Calculated properties

Within MS1, ordered Cs0.75K0.25H (space group Pm-3m) is found to have a hole eff. mass (directional harmonic avg.) of 0.769 m_0. NaRuF6 (space group R-3) was studied in LDA (remark: doubtful), where its hole eff. mass (directional harmonic avg.) equals 5.517 m_0. Within HSE06, Ga5PAs2Sb2 (space group R3m) (remark: doubtful: the gap is so narrow that the bands may be inverted) is found to have a hole eff. mass (directional harmonic avg.) of 0.098 m_0. CsMgAs (space group C2/m) was studied in LDA, where its hole eff. mass (directional harmonic avg.) equals 0.235 m_0.